Calculated properties

[r2SCAN] Ti2MoWSi8 (C222, #21) (remark: doubtful: it includes the strain energy of another functional's geometry): ΔH_mix relative to TiWSi4 (F222) and TiMoSi4 (F222) = -0.157 meV atom⁻¹